K2LiMnCl5 (space group Cmc21) | HSE | calculated E<sub>g</sub> 5.3 eV
Pd<sub>3</sub>VTe<sub>4</sub> (space group R3m) | r2SCAN+rVV10 | ΔH<sub>f</sub> -0.3 eV atom⁻¹
Sr<sub>4</sub>NiSn<sub>8</sub> (space group Pmm2) | r²SCAN | Fermi-level density of states g(E<sub>F</sub>) in the presence of SOC 0.53 per eV per atom
Sr2CaBiO6 (space group R-3) | r²SCAN | V/N 15 Å³ per atom
SrRhCuIn (space group R3m) | r²SCAN | calculated E<sub>g</sub> 0.0 eV
ScPd2Au6 (space group C2/m) | r²SCAN | lightness (L*) 78 | a* (CIELAB colour) 3 | CIELAB yellow-blue coordinate b* -1 | CIELAB chroma C* 3
ScTi<sub>4</sub>Co<sub>5</sub> (space group P4/mmm) | r²SCAN | bare plasma frequency ω<sub>pl</sub> 3.77 eV | RMS Fermi velocity 3.82 ×10⁵ m/s | ρ<sub>0λ</sub> product 14.1 ×10⁻¹⁶ Ω m² | min. plasma freq. 3.54 eV | maximum Drude plasma frequency 3.88 eV | ρ<sub>0λ</sub> along the best axis 12.9 ×10⁻¹⁶ Ω m²
MnIn(BO<sub>3</sub>)<sub>2</sub> (space group P-1) | HSE | calculated E<sub>g</sub> 3.1 eV